{"compound": "P/1H-WS2 (one P atom, pristine free-standing monolayer)", "method": "transition-state theory on r²SCAN+rVV10", "remark": "not checked against measurements; the atom probably desorbs more easily than it passes; rough, by a factor of ten or more; no tunnelling", "log₁₀ of the rate in s⁻¹ of crossing the membrane's permeation barrier from the landing site (T = 25 °C)": -55.9, "log10(A / s⁻¹) for passage through the sheet from the landing site at 25 °C": 11.2, "log₁₀ of the rate in s⁻¹ of crossing the membrane's permeation barrier from the landing site (T = 400 °C)": -18.3, "log10(A / s⁻¹) for passage through the sheet from the landing site at 400 °C": 11.4}
{"compound": "atomic neon (one atom) on free-standing single-layer graphene with one V_C defect", "method": "transition-state theory on r²SCAN+rVV10", "remark": "not checked against measurements; a lower path may be missing; rough, by a factor of ten or more; no tunnelling", "log10 of the crossing frequency in s⁻¹ through a single pore from the gas at 1 bar, 25 °C": -107.7, "base-10 logarithm of the per-pore translocation prefactor in s⁻¹ from the gas phase at 1 bar and 25 °C": 5.5, "log10 of the crossing frequency in s⁻¹ through a single pore from the gas at 1 bar, 400 °C": -44.4, "base-10 logarithm of the per-pore translocation prefactor in s⁻¹ from the gas phase at 1 bar and 400 °C": 5.8}
{"compound": "1H-MoS2 monolayer (free-standing) with one upper-face S replaced by O, plus one H atom", "method": "transition-state theory on RPBE-D3(0) on r²SCAN+rVV10 geometries", "remark": "not checked against measurements; the atom probably desorbs more easily than it passes; rough, by a factor of ten or more; no tunnelling", "decadic log of the permeation rate constant (s⁻¹) from the landing site, approach from above, 25 °C": -7.9, "decadic log of the permeation rate constant (s⁻¹) from the landing site, approach from above, 400 °C": 3.8}
{"compound": "one O2 molecule on an unsupported monolayer of h-BN perforated by an N-centred four-atom vacancy cluster with 6 singly H-capped rim atoms", "method": "transition-state theory on rev-vdW-DF2 on r²SCAN+rVV10 geometries", "remark": "not checked against measurements; rough, by a factor of ten or more; no tunnelling", "log10 of the crossing frequency in s⁻¹ through a single pore from the gas at 1 bar, 25 °C": -10.6, "log10 of the crossing frequency in s⁻¹ through a single pore from the gas at 1 bar, 400 °C": -1.9}
{"compound": "isolated N2 molecule on a perfect, unsupported InSe monolayer", "method": "transition-state theory on RPBE-D3(0) on r²SCAN+rVV10 geometries", "remark": "not checked against measurements; bonds of the sheet break open; rough, by a factor of ten or more; no tunnelling", "log10 of the crossing frequency in s⁻¹ through a single pore from the gas at 1 bar, 25 °C": -54.4, "log10 of the crossing frequency in s⁻¹ through a single pore from the gas at 1 bar, 400 °C": -20.9}
{"compound": "one He atom on free-standing graphene with a divacancy rebuilt as three pentagons and three heptagons", "method": "transition-state theory on RPBE-D3(0) on r²SCAN+rVV10 geometries", "remark": "not checked against measurements; rough, by a factor of ten or more; no tunnelling", "log10 of the crossing frequency in s⁻¹ through a single pore from the gas at 1 bar, 25 °C": -81.6, "log10 of the crossing frequency in s⁻¹ through a single pore from the gas at 1 bar, 400 °C": -32.6}
{"compound": "unsupported single-layer h-BN containing one N monovacancy (V_N) with a single Cl atom on it", "system": "the defect, once relaxed, is different on its two sides, one of which is termed upper", "method": "transition-state theory on rev-vdW-DF2 on r²SCAN+rVV10 geometries", "remark": "not checked against measurements; the atom probably desorbs more easily than it passes; assumes that the spin changes freely; rough, by a factor of ten or more; no tunnelling", "decadic log of the permeation rate constant (s⁻¹) from the landing site, approach from above, 25 °C": -79.4, "decadic log of the permeation rate constant (s⁻¹) from the landing site, approach from above, 400 °C": -28.5}